clean Ru(0001) surface, surface Ru atom (bonded to 9 Ru, and to Ta of the adsorbate; level with the adsorbate-free surface's top heavy atom) beside intact adsorbed Ta(NMe2)5, areal coverage of 0.99 per square nanometer | r²SCAN on r²SCAN+rVV10 geometries (remark: at best metastable, as a reacted form is lower) | atoms-in-molecules (AIM) charge on Ru in the ground state: -0.26 e | final-state Bader charge of Ru, including the core-hole charge: -0.52 e
RuAl(110) (clean surface), surface Ru atom (bonded to H, 6 Al and 4 Ru; 0.1 Å above the adsorbate-free surface's top heavy atom) beside reacted SiH2(NMe2)2 (split into C4H12N2Si (on Al and Ru) and 2 × H (on Ru)), areal coverage of 1.00 per square nanometer | r²SCAN on r²SCAN+rVV10 geometries (remark: other products may be lower) | atoms-in-molecules (AIM) charge on Ru in the ground state: -1.63 e | final-state Bader charge of Ru, including the core-hole charge: -1.49 e